Computed values

Within PBEsol, the band of the N-N stretch of NH bonded to Hf and N (mixed with the symmetric N-C stretch of CH3 bonded to N; rock of CH3 bonded to N; one mode per cell) at the reacting site after the step O-HfCl3* + Me2NNH2 → O-HfCl2(NHNMe2)* + HCl (earlier: HfCl4 binds at O-H and loses Cl as HCl) on α-cristobalite SiO2(101) with a single-silanol density of 4.9 nm⁻² (1.6 nm² cell) (remark: not checked against measurements; the product may have lower forms) is found to have an IR band intensity per simulation cell (electric field along the surface normal) of 180 km/mol.